First-principles data

Ba2Mg3Si4 (P-1), Zr-on-Ba substitution (ZrBa) (14-fold site), 1-in-8 replacement; r2SCAN; cell parameter a: 4.556 angstrom; lattice parameter b: 6.460 angstrom; unit-cell edge length c: 15.50 angstrom; average bond length at the dopant site (14 nearest neighbors): 3.417 angstrom; relative change in volume per atom: -2.822 %
RbMoPO5Cl (P4/nmm); LDA; net magnetization: 0.11 μB per atom
Ta2MoMn(110) (P4/mmm), 4.4 Å slab; HSEsol; work function: 4.74 eV
CoCu4Al5(100) (C2/m), 20.0 Å slab; SevenNet-0 (machine-learned potential); surface energy γ: 1.31 J/m^2
TaFe4In (F-43m), neutral N interstitial (N_i), 24-atom simulation cell; PBEsol; D(E) averaged from about 0.4 eV below to about 0.4 eV above E_F: 0.838 states/eV per atom; spin polarization ratio near the Fermi energy: -14.24 %; net spin magnetization integrated over the cell: 23.27 μ_B; highest spin moment of any atom: 1.848 μ_B
InCoSb (F-43m), neutral In self-interstitial (In_i), 24-atom simulation cell; r2SCAN; largest atomic shift in the host crystal: 2.270 angstrom
Ag4Cu, (001)-oriented film, ~9 Å thick ({111} of the parent cubic lattice), outermost Ag replaced by Au; WC; work function: 5.20 eV
BaCa2MgSi2O8 (P-3), Sb-on-Si substitution (SbSi), 1-in-6 replacement; PBEsol; net spin magnetization integrated over the cell: 1 μ_B; highest spin moment of any atom: 0.241 μ_B
MgSc5Cu6 (Immm); r2SCAN; formation energy: -0.25 eV atom⁻¹
2H-BaNiO3(11-20), 5.6 Å slab; HSE06; average distance from each atom to its closest neighbor: 1.987 angstrom; film thickness t from the outermost nuclear positions: 4.705 angstrom; closest atom–atom distance: 1.808 angstrom
SiP (P-3m1), neutral Si self-interstitial (Si_i), P-rich environment, 36 atoms per supercell; r2SCAN-L (remark: doubtful: it includes the strain energy of another functional's geometry); defect formation energy: 3.59 eV
Ba3Ta4O12 (Im-3m), Sb-on-Ta substitution (SbTa), 1-in-8 replacement; OFR2 (remark: doubtful: it includes the strain energy of another functional's geometry); substitution energy: 5.18 eV